intermetallic PdAg (space group Pm-3m, cubic); HSE06 (remark: doubtful: it includes the strain energy of another functional's geometry); formation energy -0.09 eV per atom
ordered Mg₀.₇₅Zn₀.₂₅Se₀.₇₅Te₀.₂₅ (space group Pm, monoclinic); HSE06; computed band gap 2.83 eV
InTaF₆ (indium tantalum fluoride) (space group R-3m, rhombohedral); LDA; formation energy -3.06 eV per atom
Cd1 O6 S1 Ti1 (space group P312, trigonal); r2SCAN+rVV10; hole mass (harmonic mean over directions) 2.481 m_e
intermetallic Mg₂ZnIn (space group Cmmm, orthorhombic); WC; mean Fermi velocity 10.84 10⁵ m/s
Ga2 Mg2 S3 Te2 (space group P-3m1, trigonal), on the lattice of Mg2Al2S3Te2; HSE06+D3; computed band gap 2.11 eV
intermetallic RhNiIn₂ (space group Fm-3m, cubic); r2SCAN; formation energy -0.28 eV per atom
Mo3Co2Ni (space group P-6m2); PBEsol; bulk modulus 255 GPa
Ta₂NbTiN₄ (tantalum niobium titanium nitride) (space group Pmm2, orthorhombic); HSE06; computed band gap 0.00 eV
Ca1 Ge1 Te2 (space group P4/mmm, tetragonal); LDA; lowest optical phonon at the zone centre (negative if imaginary) -94.16 cm⁻¹
zinc silicon nitride (space group R3m, rhombohedral), at 3 GPa; CAM-B3LYP; volume 10.3 Å³ per atom
Ga4 N2 P1 Sb1 (space group R3m, rhombohedral); PET-OMAD-S (machine-learned potential); volume 16.8 Å³ per atom